First-principles data

- SiO2(100) (P41212) covered by Cr3C(001) (Pnma): r2SCAN+rVV10 with HSE06 band edges (remark: this method failed a lab check: a barrier's change between two metals on one substrate) φBn 2.43 eV, φBp 5.13 eV
- zinc-blende GaP [F-43m]: r2SCAN+rVV10 magnetic moment per atom 0.00 μB per atom
- ZrGeTe4(010) (Cmc21) covered by CuTe(001) (Pmmn): r2SCAN+rVV10 with HSE06 band edges (remark: this method failed a lab check: a barrier's change between two metals on one substrate) φBn 0.599 eV, φBp 0.0393 eV
- Cd/Ge(111): r2SCAN with HSE06 band edges φBn 0.660 eV, φBp -0.00759 eV
- ZnTe(110) (F-43m)/ZrO2(110) (Pca21) heterojunction: r2SCAN+rVV10 with HSE06 band edges hole barrier from ZnTe into ZrO2 3.01 eV, electron barrier from ZrO2 into ZnTe -0.459 eV
- Ta2O5(110) covered by Zn(0001): r2SCAN+rVV10 interface distance d_int 2.30 Å
- NbB2(10-11) (P6/mmm) covered by TaB2(10-11) (P6/mmm): r2SCAN+rVV10 ideal work of separation (W_sep) 4.06 J/m2, shortest nearest-neighbor distance across the interface 1.78 Å, work function difference (TaB2 minus NbB2) 0.105 eV
- BiOBr on MoTe2: HSE06 with r2SCAN's spin-orbit shift computed Eg(MoTe2) 1.37 eV, computed Eg(BiOBr) 3.08 eV
- Ia-3 Mg3P2(110) on F-43m AlAs(110): r2SCAN+rVV10 with HSE06 band edges hole barrier from Mg3P2 into AlAs -0.859 eV, electron barrier from AlAs into Mg3P2 -0.608 eV
- Pnma GdScO3(110) on Ibam SiS2(100): r2SCAN+rVV10 ideal work of separation (W_sep) 0.475 J/m2, shortest nearest-neighbor distance across the interface 2.79 Å, interface dipole potential step ΔV 0.0817 eV
- Fm-3m Ar(100) on Pm-3m BaSnO3(100): r2SCAN+rVV10 with HSE06 band edges hole barrier from Ar into BaSnO3 -4.15 eV, electron barrier from BaSnO3 into Ar 3.68 eV
- LiPd(10-11) (P-6m2) covered by Co(10-10) (P63/mmc): r2SCAN+rVV10 ideal work of separation (W_sep) 2.87 J/m2, shortest nearest-neighbor distance across the interface 2.39 Å, work function difference (Co minus LiPd) 1.13 eV